First-principles data

YZr4O9 in P1 / r2SCAN and PBEsol+U / ε∞: 9.39 / ionic contribution to the dielectric constant: 16.6 / optical index n: 3.06 / optical birefringence: 1.978 / below-bandgap Fresnel reflectance: 0.258 / electronic polarizability αe: 30.2 Å³ per formula unit
KFe2S3 in Cmcm / HSE06 / ε∞: 5.38 / optical index n: 2.32 / optical birefringence: 0.633 / below-bandgap Fresnel reflectance: 0.158 / electronic polarizability αe: 19.6 Å³ per formula unit
Ba2SmInSe5 in Cmc21 / HSE06 / ε∞: 5.99 / optical index n: 2.45 / optical birefringence: 0.090 / below-bandgap Fresnel reflectance: 0.176 / electronic polarizability αe: 40.4 Å³ per formula unit
Ca4Te3S in P2/c / r2SCAN and r2SCAN+rVV10 / ε∞: 5.68 / ionic contribution to the dielectric constant: 6.47 / optical index n: 2.38 / optical birefringence: 0.006 / below-bandgap Fresnel reflectance: 0.167 / electronic polarizability αe: 34.5 Å³ per formula unit
copper(II) titanate in P-1 / HSE06 / ε∞: 5.16 / optical index n: 2.27 / optical birefringence: 0.284 / below-bandgap Fresnel reflectance: 0.151 / electronic polarizability αe: 7.30 Å³ per formula unit
Rb2SiP4O13 in P-1 / r2SCAN / ε∞: 2.39 / ionic contribution to the dielectric constant: 3.53 / optical index n: 1.54 / optical birefringence: 0.022 / below-bandgap Fresnel reflectance: 0.046 / electronic polarizability αe: 21.1 Å³ per formula unit
Mg2InVO6 in R3 / HSE06 / ε∞: 4.58 / optical index n: 2.14 / optical birefringence: 0.061 / below-bandgap Fresnel reflectance: 0.132 / electronic polarizability αe: 13.8 Å³ per formula unit
Mg5MnSe6 in C2/m / HSE06 / ε∞: 6.22 / optical index n: 2.49 / optical birefringence: 0.002 / below-bandgap Fresnel reflectance: 0.183 / electronic polarizability αe: 37.2 Å³ per formula unit
Ca3Hf2ZrN6 in C2/m / r2SCAN / ε∞: 8.27 / ionic contribution to the dielectric constant: 58.1 / optical index n: 2.88 / optical birefringence: 0.279 / below-bandgap Fresnel reflectance: 0.234 / electronic polarizability αe: 26.5 Å³ per formula unit
lithium metaplumbate in C2/c / r2SCAN / ε∞: 4.85 / ionic contribution to the dielectric constant: 22.8 / optical index n: 2.20 / optical birefringence: 0.171 / below-bandgap Fresnel reflectance: 0.141 / electronic polarizability αe: 8.60 Å³ per formula unit
Cs3PdH5 in P4/mbm / r2SCAN / ε∞: 3.20 / ionic contribution to the dielectric constant: 6.77 / optical index n: 1.79 / optical birefringence: 0.047 / below-bandgap Fresnel reflectance: 0.080 / electronic polarizability αe: 21.1 Å³ per formula unit
BaSr2Si3O9 in P-1 / HSE06 / ε∞: 2.74 / optical index n: 1.66 / optical birefringence: 0.025 / below-bandgap Fresnel reflectance: 0.061 / electronic polarizability αe: 19.0 Å³ per formula unit
BaGeSe2 in Pmc21 / r2SCAN and r2SCAN+rVV10 / ε∞: 8.36 / ionic contribution to the dielectric constant: 10.6 / optical index n: 2.89 / optical birefringence: 0.605 / below-bandgap Fresnel reflectance: 0.236 / electronic polarizability αe: 19.5 Å³ per formula unit
Y3ScO6 in Ia-3 / HSE06 / ε∞: 3.64 / optical index n: 1.91 / optical birefringence: 0.000 / below-bandgap Fresnel reflectance: 0.097 / electronic polarizability αe: 15.8 Å³ per formula unit
β-silver vanadium trioxide in Cm / HSE06 / ε∞: 5.21 / optical index n: 2.28 / optical birefringence: 0.136 / below-bandgap Fresnel reflectance: 0.153 / electronic polarizability αe: 8.69 Å³ per formula unit
TiSbS3 in Pnma / r2SCAN+U+rVV10 and HSE06 / ε∞: 9.10 / ionic contribution to the dielectric constant: 14.4 / optical index n: 3.02 / optical birefringence: 0.279 / below-bandgap Fresnel reflectance: 0.252 / electronic polarizability αe: 18.9 Å³ per formula unit